Calculated properties

formula & symmetry & system & method & result \\
\hline
orthorhombic Ru$_8$GaGe$_2$ & Immm, no. 71 & - & hybrid DFT (HSE06) & DOS within ~0.4 eV of E$_F$ 0.569 states/eV per atom \\
rhombohedral PbBi$_2$S$_4$ & R-3m, no. 166 & -2% (0001) biaxial strain & r2SCAN+rVV10 & strain perpendicular to the (0001) plane 2.118 % \\